Q: What does TPSS give for Mg4In3Ga (P4/mmm)?
A: The energy of formation is -0.12 eV per atom.

Q: What does vdW-DF2 give for Ca1 Ga2 Li2 Y1 (P-3m1, #164) (remark: doubtful: it includes the strain energy of another functional's geometry)?
A: The energy of formation is -0.38 eV per atom.

Q: What does WC give for As3 Cd1 Cs1 Mg3 (Pmm2, #25) (remark: doubtful: it includes the strain energy of another functional's geometry)?
A: The energy of formation is -0.57 eV per atom.

Task: estimate the optB88-vdW result for strontium arsenide (Fdd2, #43).
Answer: energy of formation -1.25 eV per atom
As measured, Sr3As2 (phase not stated) has a formation enthalpy of -147.3 kcal/mol (298 K).

Task: estimate the r2SCAN result for Co9 Fe1 In2 N3 (P-3m1, #164).
Answer: energy of formation -0.04 eV per atom

Task: estimate the vdW-DF-C09 result for Ag1 Cl3 K1 (R-3c, #167) (started as R-3c).
Answer: energy of formation -1.29 eV per atom

Task: estimate the r2SCAN result for Pt1 Se1 Tl1 (C2/m, #12).
Answer: energy of formation -0.40 eV per atom

Task: estimate the r2SCAN result for Ba1 O8 Pb1 Sc4 (F-43m, #216).
Answer: energy of formation -3.29 eV per atom